DFT-HSE06 run on α-quartz SiO₂ (P3₂21), Agᵢ center, total magnetization (μB): 1 for q = 0, 0 for q = -1, metastable minimum for q = -1 (remark: one charge is never the lowest (negative U)) finished: mass-weighted lattice relaxation ΔQ between the 0 and -1 charge states = 2.76 amu^½ Å, maximum displacement of any atom between the q = 0 and q = -1 geometries = 0.26 Å
DFT-HSE06 run on baddeleyite-type HfO₂, Va_O-Zr_Hf complex, O sublattice position coordinated by 4 Hf atoms, mean separation 2.20 Å, total spin magnetization 1 μB (charge state +1), 0 μB (charge state 0), metastable state of the +1 defect finished: mass-weighted lattice relaxation ΔQ between the +1 and 0 charge states = 2.77 amu^½ Å, maximum displacement of any atom between the q = +1 and q = 0 geometries = 0.10 Å